## PbPtO3 in Cmcm
r2SCAN meta-GGA results
electron effective mass: 0.97 m_0

## GaBP₂ in R3m
revTPSS results
electron effective mass: 0.35 m_0